DFT results

1. Hg₂Pr (space group No. 191), +1.2% [11̄00]/[0001] shear strain: PBE (remark: not the ground state) D(E) averaged from about 0.2 eV below to about 0.2 eV above EF 1.908 states/eV per atom, average Fermi velocity 1.588 10⁵ m/s, spin polarization around the Fermi energy 78.55 %, largest local magnetic moment (spin contribution) 2.254 μ_B, strain energy Es 0.178 meV/atom, shear stress component 0.200 GPa
2. Cd₂SeTe (space group No. 115), (001) plane strained biaxially by -2.4%: GW (G0W0 from PBE) theoretical energy band gap 1.0 eV
3. Ru2CuAl5 (space group Pmm2): PBEsol atomic volume 14 Å3/atom
4. O₂V (space group No. 136), in the unit cell of NbO₂: PBEsol D(E) averaged from about 0.2 eV below to about 0.2 eV above EF 0.683 states/eV per atom, spin polarization around the Fermi energy 99.33 %, largest local magnetic moment (spin contribution) 1.108 μ_B